DFT results

We ran LAK on r²SCAN geometries on an O atom (bonded to 1 In, 1 Ga and 1 Zn; 3.24 Å from the defect) at an O vacancy (charge 0; the missing O was bonded to 2 Ga and 1 Zn; nearest metals In at 2.1 Å, Zn at 2.1 Å, Ga at 2.2 Å, Ga at 2.9 Å and In at 3.2 Å) in glassy InGaZnO4 (remark: such values missed their lab check; a learned potential made the glass; the sign means little, as η is near 1) and found that its C_Q(¹⁷O) is 5.01 MHz.